PET-OMat-S (machine-learned potential) gives CdHgZn8Se6Te4 (space group C2) a volume per atom of 27.2 Å³/atom.

SCAN+rVV10 predicts that intermetallic Ca2Ir2Al (space group Immm) (uniaxial strain ∥ [001]: -1.5%) has a N(E) within ~0.2 eV of E_F of 0.419 states/eV per atom.

MS1 gives TiCoGe (space group P-62m) a magnetic moment of 0.38 Bohr magnetons per atom.

TM gives NiAuSb4 (space group P4/mmm) an enthalpy of formation of 0.01 eV per atom.

HSE06 gives EuCuSF (space group P4/nmm) (uniaxial strain ∥ [001]: -1%) a magnetic moment of 1.75 Bohr magnetons per atom.

MACE-MPA-0 (machine-learned potential) gives strontium lead hafnium oxide (Sr3PbHf2O9) (space group P-3m1) a lowest zone-center optical phonon frequency (negative if imaginary) of -142.5 cm-1.

HSE06+D3 gives CO2 (space group Pbcn) (at 0.5 GPa) an average electron effective mass of 0.71 m₀.

LDA gives hafnium zirconium tin selenide (Hf2ZrSn2Se10) (space group P-3m1) (biaxially strained by -2% in the (0001) plane) (remark: doubtful: the gap is so narrow that the bands may be crossed or inverted) a theoretical minimum direct band gap of 0.800 eV.

SevenNet-l3i5 (machine-learned potential) predicts that CaHF (space group P4/nmm) has an enthalpy of formation of -2.22 eV per atom.

PBEsol predicts that chromium titanium hydride (CrTiH5) (space group Immm) has a volume per atom of 8.7 Å³/atom.

mBEEF predicts that KAuCdS2 (space group P2/c) has a volume per atom of 27.0 Å³/atom.

PBEsol gives Y4SiO8 (space group C2/m) (at p = 3 GPa) (remark: doubtful: two programs disagree under PBEsol) a hole eff. mass (directional harmonic avg.) of 3.624 m₀.